Task: estimate the RPBE//r²SCAN+rVV10 result for the removal of one surface atom as SiH3(g) on Si(110)-H surface with 9.6 nm⁻² of additional adsorbed H on top of one H per top Si atom (1.25 nm² cell) (remark: not checked against measurements; a rebuilt layer, which a real surface needn't reach; an upper bound).
Answer: removal energy (at the easiest site found, with any ligands taken from the surface) 2.28 eV

Task: estimate the rev-vdW-DF2//r²SCAN+rVV10 result for the removal of one surface atom as AsBr3(g) on surface formed by adsorbing HBr on bare GaAs(110) at an areal density of 2.2 nm⁻² (1.35 nm² cell) (remark: not checked against measurements; an upper bound).
Answer: removal energy (at the easiest site found, with any ligands taken from the surface) 4.95 eV

Task: estimate the rev-vdW-DF2//r²SCAN+rVV10 result for the removal of one surface atom as SiF4(g) on 4H-SiC(11-20) with 29.8 F per nm² adsorbed onto the initially bare surface (1.07 nm² cell) (remark: not checked against measurements; a rebuilt layer, which a real surface needn't reach; an upper bound).
Answer: removal energy (at the easiest site found, with any ligands taken from the surface) -0.79 eV

Task: estimate the r²SCAN+rVV10 result for the removal of one surface atom as AuCl(g) on Cl adsorbed on clean Au(100), coverage 11.9 nm⁻² (1.34 nm² cell) (remark: not checked against measurements; a rebuilt layer, which a real surface needn't reach; an upper bound).
Answer: removal energy (at the easiest site found, with any ligands taken from the surface) 2.70 eV

Task: estimate the rev-vdW-DF2//r²SCAN+rVV10 result for the removal of one surface atom as NH3(g) on GaN(0001), with OH on three in four of the top Ga atoms and H2O on the rest, after adsorbing 3.8 HF per nm² (1.05 nm² cell) (remark: not checked against measurements; a rebuilt layer, which a real surface needn't reach; an upper bound; the polar slab has an unscreened field; the starting surface has a lower form).
Answer: removal energy (at the easiest site found, with any ligands taken from the surface) 1.52 eV

Q: What does r²SCAN+rVV10 give for the removal of one surface atom as SrF2(g) on rearranged form of hydroxylated tetragonal SrTiO3(001), SrO-ended, with OH that bridge two Sr and lattice OH, after replacing 1.7 OH per nm² by F (1.21 nm² cell) (remark: not checked against measurements; an upper bound)?
A: The removal energy (at the easiest site found, with any ligands taken from the surface) is 4.82 eV.